First-principles data

Crystal  Space group  Case  Theory  Calculated band-gap energy [eV]  observed
tetragonal BaO₂  -  (110) plane strained biaxially by -3%  PBEsol  2.02  -
CaPdAu6  I4/mmm  -  HSE06  0.00  -
Ba₂Cl₆Mg  P-62m, no. 189  -  r²SCAN+D3(BJ)  4.07  -
GaInP₂  Cmmm, no. 65  at 3 gigapascals  PBEsol  1.03  GaInP2 (phase not stated) at ambient pressure: band gap = 1.8 eV
La4Ga2Al4SnGe  Imm2  -  r2SCAN  0.00  -
PSc₄Se₃  Pm-3m, no. 221  (111) plane strained biaxially by -1%  HSE03  0.00  -
Ca₂Cl₆InK  R3, no. 146  keeping the KCa₂InBr₆ lattice  HSE06  5.00  -
Na₂NbO₆Ta  Imm2, no. 44  -  AM05  2.22  -
AgLaLi₂P₂  P-3m1, no. 164  [0001] axis strained uniaxially by +1.5%  evGW0@r²SCAN  0.63  -
Br₄Cl₂HfRb₂  C2/m, no. 12  -  HSE06  4.40  -
spinel N₄Zr₃  -  -  HSE06  1.59  N4Zr3 (cubic Th3P4 type, I-43d): band gap = 1.6 eV (direct; spectroscopy combined with theory, soft X-ray spectroscopy)
Bi₂O₆W  Aea2, no. 41  -2.25% strain along [010], no Poisson relaxation  CAM-B3LYP  6.15  -